Simulation summary

Compound	Case	Theory	Remark	Result
β-Si3N4(0001) with 6.0 NH2 and 6.0 NH per nm²	reaction N-SiH2(NHtBu)* + NH2 → N-SiH2(NH2)* + NHtBu (ligand's substitution by a radical; following N-H* + SiH2(NHtBu)2 → N-SiH2(NHtBu)* + tBuNH2; the grafted Si is bonded to one NH of the surface), 1.50 nm² cell	HSE06-D3(BJ)//r²SCAN+rVV10 with a CCSD(T) cluster correction	not checked against measurements; the surface has already gained unpaired spins	reactant adsorption energy (negative if bound) 0.01 eV
α-cristobalite SiO₂(101) with a single-silanol density of 4.9 nm⁻²	reaction O-Sn(NMe2)(OH)2* + H2O → O-Sn(OH)3* + HNMe2 (co-reactant's ligand exchange; following O-H* + Sn(NMe2)4 → O-Sn(NMe2)3* + HNMe2 and then O-Sn(NMe2)3* + H2O → O-Sn(NMe2)2(OH)* + HNMe2 and then O-Sn(NMe2)2(OH)* + H2O → O-Sn(NMe2)(OH)2* + HNMe2; the grafted Sn is bonded to one O of the surface), 1.63 nm² surface cell	HSE06-D3(BJ)//r²SCAN+rVV10	not checked against measurements	E_ads before reaction (negative = bound) -0.61 eV; reaction energy from separated reactants to separated products -0.02 eV; E(adsorbed products before desorption) − E(separated reactants) -1.23 eV; gaseous product desorption energy 1.21 eV
LaF3(0001)	ligand transfer F* + SnCl4 → Cl* + SnFCl3, which hands Cl to a top La atom (originally bonded to 9 F), 1.33 nm² cell	rev-vdW-DF2//r²SCAN+rVV10	not checked against measurements	reactant adsorption energy before reaction (negative means binding) -0.95 eV; reaction energy from the separated reactants to the separated products 0.23 eV; energy of reaction from the isolated reactants to the adsorbed products, without desorption -0.70 eV; E_des of the gaseous product 0.93 eV
(2×1)-reconstructed Si(100) carrying one H on every dimer atom	etch step (*Si)2SiI2 + I(g) → (*Si)SiI3 + *Si• (I• breaking the Si-Si back bond; once the site has reacted with 1 HI), surface unit cell of 1.18 nm²	rev-vdW-DF2//r²SCAN+rVV10	not checked against measurements; without the halogen atom's spin-orbit coupling	reactant adsorption energy before reaction (negative means binding) -0.65 eV
hydroxylated monoclinic HfO₂(1̄11) surface with terminal and bridging OH densities of 2.3 and 2.3 nm⁻², respectively	reaction O-Co(C5H5)* + H2O → O-Co(OH)* + CpH (co-reactant's ligand exchange; following O-H* + CoCp2 → O-Co(C5H5)* + CpH; the grafted Co is bonded to two O of the surface), surface cell area 1.31 nm²	RPBE//r²SCAN+rVV10	not checked against measurements	reactant adsorption energy (negative if bound) -0.67 eV; reaction energy from separated reactants to separated products 0.31 eV; energy of reaction from isolated reactants to adsorbed products, before any product desorbs -0.24 eV; product desorption energy 0.55 eV
H/Ge(100)-(2×1) with H-Ge-Ge-H dimers	etch step (*Ge)2(*GeH)Ge(OH) + H2O(g) → (*Ge)(*GeH)Ge(OH)2 + *GeH (H2O breaking the Ge-Ge back bond), 1.28 nm² supercell	HSE06-D3(BJ)//r²SCAN+rVV10	not checked against measurements	E_ads of the reactant (negative if bound) -0.46 eV; ΔE (separated reactants → product) 0.57 eV
LiF(100)	ligand transfer F* + AlF(CH3)2 → CH3* + AlF2(CH3), which hands CH3 to a top Li atom (originally bonded to 5 F), surface unit cell of 1.18 nm²	HSE06-D3(BJ)//r²SCAN+rVV10	not checked against measurements	reactant adsorption energy before reaction (negative means binding) -1.73 eV; reaction energy from the separated reactants to the separated products 1.55 eV
MoS₂ monolayer in which one upper S atom in 16 is vacant	etch step O2(g) → O (on 1 Mo and 1 S) + O (on 3 Mo) (O2 breaking its O-O bond), 1.40 nm² supercell	RPBE//r²SCAN+rVV10	not checked against measurements	E_ads of the reactant (negative if bound) -1.10 eV; ΔE (separated reactants → product) -2.74 eV
clean GaAs(110)	reaction H2O(g) → OH* + H* (dissociative adsorption; OH goes to the Ga atom and H to the As atom) at two bonded surface atoms (bare Ga and bare As), 1.35 nm² cell	ωB97M-V//r²SCAN+rVV10	not checked against measurements	reactant adsorption energy (negative if bound) -0.93 eV; reaction energy ΔE, separated reactants → product -0.03 eV; product energy referenced to the separated reactants, at the energetically preferred site found -0.50 eV
clean (110) face of AlSb	reaction CCl4(g) → CCl3* + Cl* (dissociative adsorption; CCl3 goes to the Sb atom and Cl to the Al atom) at two bonded surface atoms (bare Al and bare Sb), surface cell area 1.61 nm²	rev-vdW-DF2//r²SCAN+rVV10	not checked against measurements	reactant adsorption energy (negative if bound) -0.43 eV; reaction energy ΔE, separated reactants → product -2.38 eV
hydroxylated bixbyite In2O3(111), with 3.4 bridging OH per nm²	reaction O-H* + InI3 → O-InI2* + HI (first ligand exchange), 1.78 nm² cell	ωB97M-V//r²SCAN+rVV10	not checked against measurements	reactant adsorption energy (negative if bound) -2.58 eV; reaction energy from separated reactants to separated products -0.33 eV; reaction energy at the most stable site found, from separated reactants to separated products -0.42 eV
α-PdCl₂ (110)	ligand transfer Cl* + Zn(C2H5)2 → C2H5* + ZnCl(C2H5), which hands C2H5 to a top Pd atom (originally bonded to 4 Cl), surface unit cell of 1.55 nm²	rev-vdW-DF2//r²SCAN+rVV10	not checked against measurements	reactant adsorption energy before reaction (negative means binding) -0.57 eV; reaction energy from the separated reactants to the separated products -0.24 eV; energy of reaction from the isolated reactants to the adsorbed products, without desorption -0.97 eV; E_des of the gaseous product 0.73 eV
unpassivated Co(0001) surface	reaction AlCl3 → AlCl2* + Cl* (dissociative adsorption), surface cell area 0.84 nm²	r²SCAN+rVV10	not checked against measurements	reactant adsorption energy (negative if bound) -2.10 eV; product energy referenced to the separated reactants, at the energetically preferred site found -2.28 eV
ScF₃(100), fivefold site	ligand transfer F* + SiBr4 → Br* + SiFBr3, which hands Br to a top Sc atom (originally bonded to 5 F), surface unit cell of 1.62 nm²	rev-vdW-DF2//r²SCAN+rVV10	not checked against measurements	reactant adsorption energy before reaction (negative means binding) -0.41 eV; reaction energy from the separated reactants to the separated products -0.40 eV; energy of reaction from the isolated reactants to the adsorbed products, without desorption -0.64 eV; E_des of the gaseous product 0.24 eV
hydroxylated α-Al2O3(0001), with 15.3 bridging OH per nm²	reaction O-H* + Ge(OEt)4 → O-Ge(OEt)3* + EtOH (first ligand exchange), 1.37 nm² cell	HSE06-D3(BJ)//r²SCAN+rVV10	not checked against measurements	E_ads before reaction (negative = bound) -1.29 eV; reaction energy from separated reactants to separated products -0.92 eV; reaction energy from separated reactants to separated products at the most favorable site found -1.17 eV; E(adsorbed products before desorption) − E(separated reactants) -1.74 eV; gaseous product desorption energy 0.82 eV
amorphous form of HfOF₂	ligand transfer F* + HCl → Cl* + HF, which hands Cl to a top Hf atom (originally bonded to 6 F), surface unit cell of 1.39 nm²	HSE06-D3(BJ)//r²SCAN+rVV10	not checked against measurements; one site of one small amorphous model	reactant adsorption energy before reaction (negative means binding) -0.53 eV; reaction energy from the separated reactants to the separated products 0.17 eV; energy of reaction from the isolated reactants to the adsorbed products, without desorption -0.06 eV; E_des of the gaseous product 0.23 eV